Simulation summary

ZrO2 (P42/nmc), Ru on Zr's site by hybrid DFT (HSE06) (remark: a further charge may be stable) => maximum stable charge state, q_max 4 e, lowest charge state that is stable -4 e
cubic boron arsenide (F-43m), sulfur substitutional on arsenic (S_As) by DD-RSH-CAM (remark: a further charge may be stable; this method missed its lab check) => maximum stable charge state, q_max 1 e, lowest charge state that is stable 0.00 e
cubic SrTiO3 (Pm-3m), Co on Ti's site by hybrid DFT (HSE06) (remark: the carriers may be the host's own; a charge may not be stable; this method missed its lab check) => maximum stable charge state, q_max 3 e
cristobalite-like GeSe2 (I-42d), N on Se's site by DD-RSH-CAM (remark: a charge may not be stable; a lower state may be missing; a further charge may be stable; this method missed its lab check) => maximum stable charge state, q_max 2 e
orthorhombic HZO (Cmmm), phosphorus substitutional on oxygen (P_O), Wyckoff site 4g with 1 Hf and 2 Zr neighbors at an average distance of 2.10 Å by r²SCAN with HSE06 band edges (remark: a further charge may be stable; this method missed its lab check) => maximum stable charge state, q_max 5 e, lowest charge state that is stable -1 e
cubic scandia (Ia-3), zinc at an interstitial site (Zn_i) by DD-RSH-CAM (remark: a lower state may be missing; this method missed its lab check) => maximum stable charge state, q_max 2 e, lowest charge state that is stable -2 e
h-boron nitride (P63/mmc), tantalum substitutional on boron (Ta_B) by DD-RSH-CAM => maximum stable charge state, q_max 2 e, lowest charge state that is stable -2 e
beta-silicon nitride, antimony substitutional on silicon (Sb_Si) by DD-RSH-CAM (remark: this method missed its lab check) => maximum stable charge state, q_max 1 e
wurtzite BeO (P63mc), As on Be's site by r²SCAN with HSE06 band edges (remark: a further charge may be stable) => maximum stable charge state, q_max 3 e, lowest charge state that is stable -5 e
corundum (aluminum oxide), vanadium substitutional on aluminum by hybrid DFT (HSE06) (remark: this method missed its lab check) => maximum stable charge state, q_max 2 e, lowest charge state that is stable -1 e
α-gallium(III) oxide, aluminum substitutional on gallium (Al_Ga) by hybrid DFT (HSE06) (remark: the carriers may be the host's own; a charge may not be stable) => maximum stable charge state, q_max 2 e
zinc-blende silicon carbide, sodium substitutional on silicon (Na_Si) by hybrid DFT (HSE06) (remark: a further charge may be stable) => maximum stable charge state, q_max 0.00 e